{"formula": "V2Pt3S4Se6", "sg": "P3m1, no. 156", "case": "(0001) in-plane biaxial strain of -1.5%", "xc": "rev-vdW-DF2", "N(E) within ~0.4 eV of EF [states/eV per atom]": 0.478, "spin polarisation near the Fermi level [%]": 60.18, "maximum spin magnetic moment on a single atom [μ_B]": 1.267, "E_strained − E_unstrained [meV per atom]": 3.275, "direction-averaged in-plane stress σip (positive for tension) [GPa]": -1.811}
{"formula": "MnFeSn", "sg": "Pnma, no. 62", "xc": "PBEsol", "N(E) within ~0.4 eV of EF [states/eV per atom]": 0.782, "spin polarisation near the Fermi level [%]": -36.32, "arithmetic mean of the Voigt and Reuss shear moduli [GPa]": 49.49, "isotropic Young's modulus in the Voigt–Reuss–Hill (VRH) scheme [GPa]": 132.2, "maximum spin magnetic moment on a single atom [μ_B]": 2.747, "νH": 0.336}